Computed values

Calculations on FePd₅Au₄ [P4/mmm, No. 123] with DFT-r2SCAN yield a mean Fe Bader volume of 10.4 Å³, a mean Pd Bader volume of 15.5 Å³ and a mean Au Bader volume of 17.4 Å³. Calculations on La2PH3 [P-3m1] with DFT-r2SCAN yield a mean La Bader volume of 20.8 Å³, a mean P Bader volume of 29.7 Å³ and a mean H Bader volume of 9.0 Å³.